Relaxed structures from a DFT study of interstitial Au in Al2O3 (R-3c)

They can include metastable forms and reference structures, such as a clean host or a free molecule. Learned potentials proposed many of the starting structures, and made any amorphous part.

A periodic cell (Al76AuO114, charge -1), relaxed in r2SCAN:
191
Lattice="4.7594 10.9914 -4.332 7.1392 -9.6175 -4.332 -11.8986 -1.3739 -4.332" pbc="T T T"
O -0.72 -1.507 -11.944
O 1.655 0.106 -11.947
O -0.919 1.382 -11.942
Al -0.004 -0.002 -11.162
Al 0.002 -2.765 -10.603
Al -2.368 1.385 -10.58
Al 2.384 1.369 -10.605
O -1.482 -0.102 -9.88
O -1.653 -2.863 -9.751
O 3.134 -2.883 -9.768
O 0.746 -1.293 -9.808
O 5.506 -1.275 -9.758
O 3.344 -0.021 -9.812
O 0.723 1.238 -9.796
O 5.5 1.255 -9.752
O -1.652 2.924 -9.807
O 3.135 2.854 -9.782
O 0.914 4.123 -9.76
O -1.631 -5.352 -9.71
O -3.838 -4.105 -9.731
O 0.925 -4.119 -9.744
O -4.055 -1.263 -9.744
O -4.021 1.263 -9.732
O -3.842 4.135 -9.746
O -1.645 5.397 -9.736
Al 2.426 -1.415 -8.977
Al -4.763 -5.484 -8.899
Al 0.016 -5.487 -8.886
Al -2.413 -1.39 -8.918
Al 7.142 -1.365 -8.9
Al -0.003 2.737 -8.863
Al 4.775 2.741 -8.917
Al -4.751 2.757 -8.904
Al -2.385 6.865 -8.911
Al -0.052 -0.062 -8.625
Al -4.771 -8.209 -8.498
Al 2.394 4.143 -8.451
Al -2.377 -4.12 -8.405
Al 2.377 -4.134 -8.414
Al -4.784 0 -8.418
Al 4.779 -0.028 -8.443
Al 9.503 0.003 -8.398
Al -2.361 4.116 -8.423
Al -4.751 8.232 -8.428
O -1.077 1.446 -8.007
O 1.887 -0.195 -7.791
O 1.529 2.774 -7.689
O -0.919 -9.624 -7.59
O -3.115 -8.36 -7.597
O -5.491 -6.736 -7.589
O -0.729 -6.749 -7.567
O -3.297 -5.482 -7.566
O 1.457 -5.501 -7.573
O -5.501 -4.228 -7.583
O -0.725 -4.235 -7.569
O 4.038 -4.247 -7.579
O 1.662 -2.664 -7.592
O -3.131 -2.648 -7.579
O 6.427 -2.635 -7.567
O -5.704 -1.375 -7.583
O -0.94 -1.417 -7.626
O 3.914 -1.425 -7.599
O 8.595 -1.358 -7.563
O -3.15 -0.145 -7.574
O 6.414 -0.111 -7.58
O -5.498 1.491 -7.581
O 4.098 1.488 -7.609
O 8.769 1.494 -7.577
O -3.341 2.776 -7.579
O 6.229 2.757 -7.574
O -5.476 4.03 -7.58
O 4.042 4.01 -7.584
O 8.778 4.012 -7.573
O -7.86 5.617 -7.574
O -3.093 5.6 -7.581
O 1.655 5.619 -7.586
O -5.667 6.858 -7.586
O -0.918 6.866 -7.583
O -3.104 8.117 -7.593
O -0.717 3.985 -7.51
Al 2.469 1.406 -6.876
Al -2.439 1.386 -6.789
Al -2.382 9.611 -6.757
Al -7.133 -6.865 -6.748
Al -2.396 -6.881 -6.747
Al 2.373 -6.868 -6.721
Al -4.788 -2.754 -6.741
Al 0.012 -2.764 -6.734
Al 4.776 -2.77 -6.733
Al 9.523 -2.719 -6.724
Al -7.148 1.394 -6.732
Al 7.138 1.381 -6.737
Al -4.744 5.495 -6.742
Al 0.018 5.519 -6.743
Al 4.764 5.493 -6.738
Au 0.287 0.689 -6.373
Al 2.371 -9.62 -6.255
Al -4.763 -5.505 -6.258
Al -7.152 -1.368 -6.263
Al -2.421 -1.405 -6.255
Al 2.405 -1.377 -6.289
Al -4.779 2.76 -6.252
Al 4.767 2.767 -6.25
Al -2.355 6.858 -6.267
Al 2.384 6.862 -6.251
Al 7.144 6.868 -6.261
Al -0.01 -5.512 -6.25
Al 4.793 -5.53 -6.235
Al 7.128 -1.371 -6.247
Al -9.503 2.8 -6.137
Al -0.036 2.911 -5.888
O 3.102 -8.135 -5.412
O 0.925 -6.875 -5.411
O 5.663 -6.866 -5.38
O -1.657 -5.609 -5.411
O 3.114 -5.609 -5.408
O 7.877 -5.565 -5.375
O 0.726 -4.065 -5.402
O -8.793 -4.01 -5.419
O -4.044 -4.015 -5.414
O 5.493 -4.009 -5.424
O -6.238 -2.754 -5.424
O -1.473 -2.767 -5.421
O 3.31 -2.755 -5.421
O 0.753 -1.613 -5.393
O -8.794 -1.484 -5.419
O -4.07 -1.508 -5.419
O 5.484 -1.48 -5.404
O -6.419 0.109 -5.419
O 3.096 0.131 -5.426
O -8.552 1.403 -5.35
O -3.894 1.371 -5.414
O 5.672 1.385 -5.413
O 3.077 2.645 -5.419
O -6.403 2.65 -5.397
O -1.771 2.651 -5.396
O -4.047 4.241 -5.405
O 5.504 4.242 -5.423
O 0.807 4.375 -5.375
O -1.446 5.493 -5.403
O 3.325 5.507 -5.407
O 0.73 6.8 -5.417
O 5.495 6.766 -5.415
O 3.092 8.334 -5.403
O 0.906 9.614 -5.408
O -1.807 0.042 -5.319
Al 4.747 -8.232 -4.563
Al -2.393 -4.122 -4.573
Al 2.385 -4.126 -4.579
Al -9.507 0.014 -4.579
Al -4.792 -0.02 -4.577
Al 4.73 0.012 -4.575
Al 4.747 8.234 -4.573
Al -2.417 4.144 -4.546
Al 2.456 4.163 -4.48
O 0.586 2.021 -4.407
Al -0.107 -0.023 -4.27
Al 2.384 -6.866 -4.082
Al -4.768 -2.753 -4.098
Al 0.007 -2.794 -4.097
Al 4.752 -2.74 -4.095
Al -7.139 1.382 -4.077
Al -2.478 1.355 -4.065
Al 0.031 5.53 -4.067
Al 4.797 5.526 -4.09
Al 2.338 1.444 -4.048
O 3.841 -4.118 -3.251
O -3.119 -2.862 -3.253
O -5.512 -1.278 -3.261
O 4.01 -1.258 -3.255
O -0.896 4.104 -3.265
O 1.654 -5.385 -3.244
O -0.925 -4.138 -3.247
O 1.653 -2.874 -3.237
O -0.742 -1.351 -3.182
O -3.366 -0.033 -3.226
O 1.429 -0.007 -3.197
O -5.502 1.262 -3.238
O 4.019 1.273 -3.245
O -3.134 2.864 -3.231
O 3.934 4.191 -3.236
O 1.676 5.443 -3.22
O -0.975 1.11 -3.022
O 1.917 2.994 -3.033
Al 0.106 2.647 -2.667
Al -2.413 -1.396 -2.381
Al 2.368 -1.378 -2.406
Al -0.045 -0.01 -1.774
O 0.919 -1.386 -1.058
O 0.745 1.501 -1.113
O -1.684 -0.159 -1.002
